DFT results

formula & space group & case & theory & length of lattice vector a [Å] & cell parameter along the c axis [Å] & ⟨d⟩ from the doped site to its 6 NNs [Å] & ΔV_atom/V_atom [%] \\
\hline
WTi3C4 & R-3m, no. 166 & Hf replacing Ti (site 2 of 2), 1-in-12 replacement & PBE & 3.081 & 30.33 & 2.233 & 1.496 \\